Within r²SCAN, Ga3In2N5 in No. 33 is found to have a theoretical density of 6.55 g/cc, an E_hull (compound itself excluded from the hull) of 17 meV atom⁻¹ and a cohesion energy of 4.14 eV per atom.
Ca2ScAsS2 in I4/mmm was studied in r2SCAN+rVV10, where its theoretical density equals 3.34 g/cc, its E_hull (compound itself excluded from the hull) equals 21 meV atom⁻¹, its cohesion energy equals 5.15 eV per atom and its total density of states (TDOS) at E_F equals 0.04 per eV per atom.